| formula | space group | case | measured | method | calculated widest band gap in the vicinity of the Fermi level [eV] | calculated energy gap between occupied and unoccupied states [eV] |
|---|---|---|---|---|---|---|
| CdI2-type tin(IV) selenide | - | - | band gap = 1.03 eV (CdI2 type, single crystal, 77 K, indirect, forbidden transitions, phonon energy ignored, optical absorption edge) | HSE06+D3(BJ) | 1.324 | 1.324 |
| Zn3Hg4CdTe8 | Cmm2, orthorhombic | - | - | hybrid DFT (HSE06) | 0.831 | 0.831 |
| ZnTiF6 | R-3 | Cd substituting for Zn, 1 in 4 | - | hybrid DFT (HSE06) | 6.764 | 6.764 |
| Ta2ScYO8 | C2, monoclinic | - | - | hybrid DFT (HSE06) | 5.441 | 5.441 |